First-principles data

Crystal	Space group	System	Theory	Change of the cell's net moment with one N atom added [μB]
Hf3Ba2O8	C2/m, #12	interstitial N (N_i)	r²SCAN	1
HfNb5C6	C2/m	interstitial N	r²SCAN	0.00
Sr2Al3	Fdd2	interstitial N	r²SCAN	-0.62
Al5Sr3	P63/mmc, #194	interstitial N (N_i)	r²SCAN	0.00